Computed values

Crystal, Space group, Case, Theory, Remark, Result
InGaZnO4, P2/m, "(Sn_{Ga}–Li_{Zn}) defect complex, Ga and Zn ordered in rows, charge 0, atom: O with 1 Ga at 1.89 Å, 1 Zn at 2.01 Å, 1 Li at 2.08 Å and 1 Sn at 2.08 Å, 2.1 Å from the defect", r2SCAN meta-GGA, -, Bader charge of O (ground state) -1.31 e; change in the Bader charge of O (from the perfect crystal) -0.01 e
interstitial F at the Σ3 (112)[1-10] symmetric tilt grain boundary in L12 Al3Sc, -, "most stable solute configuration, Γ = 1/1.64 atoms/nm²", r2SCAN meta-GGA, -, shortest F-Al distance from the solute 1.91 Å; shortest F-Sc distance from the solute 2.19 Å; Bader charge of the F solute -1.05 e; Voronoi volume of the F solute 14.1 Å³
the gas-phase reaction MoCl5(PMe3) → MoCl5 + PMe3, -, -, CCSD(T)//PBE0-D3(BJ), -, bond dissociation enthalpy at 298 K 142.9 kJ/mol
"BaTiO3 (perovskite, 8 f.u. cell, 6 Sn in place of Ti)", -, "single stress-free SQS, space group P4mm, pseudocubic axes a ≤ b ≤ c, single-domain response at 0 K and constant strain", DFT-LDA, the same calculation in r2SCAN+rVV10 missed its lab check, mean static permittivity 25.0; static permittivity along a 26.6; static permittivity along b 26.6; static permittivity along c 21.9
gaseous In(O)H, -, name: hydridooxoindium, ωB97M-V//ωB97X-D3(BJ), -, change in the cation's energy on relaxing from the neutral's geometry -0.23 eV
gas-phase reaction Hf(NMe2)3(OSiMe3) → Hf(NMe2)3 + OSiMe3, -, -, PBE0-D3(BJ), not checked against measurements, bond dissociation enthalpy at 298 K 566.6 kJ/mol; reaction entropy at 298 K and 1 bar 178 J/(mol K)
non-crystalline In–Ga–Zn oxide with [In]:[Ga]:[Zn] = 2:1:2, -, "O atom (bonded to 1 In, 1 Ga and 1 Zn; 1.57 Å from the defect) at interstitial H (charge -1; as a hydroxyl; nearest metals Zn at 2.3 Å, Ga at 2.5 Å, Ga at 2.5 Å, Zn at 2.6 Å and Zn at 2.8 Å)", LAK on r2SCAN geometries, "such values missed their lab check; a learned potential made the glass; metals trap two of the electrons, and in HSE06 such forms are almost never as stable as charge +1", quadrupole coupling C_Q of ¹⁷O -3.30 MHz
Co, P63/mmc, "(0001) surface, 15.9 Å slab, relaxed in the 1×1 cell, cut between atomic planes 1.98 Å apart, for the outermost Co atom", DFT (PBEsol), -, outward displacement from the bulk site -0.04 Å; lateral displacement from the bulk site 0.00 Å; Bader charge -0.02 e; shortest Co-Co distance 2.395 Å; atomic magnetic moment 1.73 μB
SiHCl2 adsorbed on Co/Si-terminated CoSi(100) precovered with 8.5 Cl per nm², -, 1.17 nm² cell, rev-vdW-DF2, "the surface itself rearranges; the layer rearranges into a higher form than its reference, and a lower one may exist", net Bader charge on the adsorbate -0.02 e; work function change on adsorption 0.49 eV; highest harmonic wavenumber of the adsorbate 2162 cm-1
β-Si3N4(0001) with 6.0 NH2 and 6.0 NH per nm², -, "adsorbed product of the step N-Zr(NMe2)3* + NH3 → N-Zr(NH2)(NMe2)2* + HNMe2 (earlier: Zr(NMe2)4 binds at N-H and loses NMe2 as HNMe2), coverage 0.67 per nm²", r2SCAN on r2SCAN+rVV10 geometries, the product may have lower forms, shift of the vacuum level by the adsorbate (relative to the adsorbate-free surface) 0.57 eV
"SiOCH model surface of methylated a-SiO2 (2.8 Si-CH3/nm², 1.4 OH/nm²)", -, "reaction O-H* + Ru(EtCp)2 → O-Ru(EtCp)* + EtCpH (Ru(EtCp)2 = bis(ethylcyclopentadienyl)ruthenium) at a full inhibitor layer of acetic acid (bound by AcOH + OH* → C2H3O2* + H2O; 0.7 per nm²), 1.45 nm² supercell", optB88-vdW//r2SCAN+rVV10, not checked against measurements; one patch of a glass that a learned potential made; the slab may have a lower form, "transition-state energy (relative to the separated reactants) 1.29 eV; activation barrier (from the adsorbed state) 2.24 eV; shift of the transition-state energy by the inhibitor (inhibited less uninhibited surface, each at its best site) 0.48 eV; reaction energy (from the separated reactants to the adsorbed products) 0.48 eV; reaction energy (from the separated reactants to the separated products) 2.11 eV"
reaction Co(SiH3)(CO)2(g) + e⁻ → Co(CO)2⁺(g) + SiH3⁻(g) + e⁻, -, -, B2GP-PLYP-D3(BJ)//ωB97X-D3(BJ), not checked against measurements; a ground state's spin is unsure, thermochemical threshold energy at 0 K 7.53 eV
unsupported ultrathin film of rutile-phase TiO2 (P42/mnm) consisting of 6 cation planes parallel to (100), -, "cell: 2×2, cell area: 54 Å², NH3 uptake: 1 per face per cell", one-shot HSE06 on r2SCAN+rVV10 orbitals and geometries, not checked against measurements; sensitive to the arrangement of H; the k-mesh can miss a band edge, ionisation energy (mean of both faces) 7.37 eV
LiCaPb, P-6m2, r2SCAN lattice parameters and atomic positions, r2SCAN with spin–orbit coupling, -, mean Fermi velocity 4.00 ×10⁵ m/s
product complex (PC) for the ligand exchange WF6(g) + Al(C2H5)3(g) → W(C2H5)F5(g) + Al(C2H5)2F(g), -, spin-zero state, ωB97X-D3(BJ), -, W-F distance (bond that the reaction breaks) 2.13 Å; W-F Mayer bond order (bond that the reaction breaks) 0.45; Al-C distance (bond that the reaction breaks) 3.53 Å; Al-C Mayer bond order (bond that the reaction breaks) 0.00; W-C distance (bond that the reaction forms) 2.12 Å; W-C Mayer bond order (bond that the reaction forms) 1.12
bcc W(100) with one adsorbed W atom per cell, -, 161 Å² surface supercell, r2SCAN meta-GGA, the bare face reconstructs in this cell, mean W-W bond length between added atoms and the substrate 2.66 Å